Computed values

We ran HSE06+D3(BJ) on S at the O site near the interface of a-HfO$_{2}$ on ML MoS$_{2}$ (distance to interface 2 = 1.4 Å, in a-HfO$_{2}$, Hf coordination number 3) (remark: one site in one model; includes a wider rearrangement of the stack; this method missed its lab check) and found that its transition level above valence band of monolayer MoS2 (+2/0) is 1.74 eV, its transition level below conduction band of monolayer MoS2 (+2/0) is 0.38 eV, its transition level above valence band of amorphous HfO2 (+2/0) is 2.64 eV and its transition level below conduction band of amorphous HfO2 (+2/0) is 2.91 eV.